First-principles data

[r²SCAN on HSE06 geometries] monoclinic HfO2 in P21/c, Os on Hf's site, charge +3, spin 1/2, about C1 symmetry, nucleus: Hf with 7 O at 2.03 to 2.27 Å, 3.46 Å from the atom with the most spin (remark: hardly checked against measurements for such a metal; the isotropic part lacks core polarization): isotropic ¹⁷⁷Hf hyperfine coupling a = 16.8 MHz, axial ¹⁷⁷Hf hyperfine coupling b (A∥ = a + 2b) = 1.96 MHz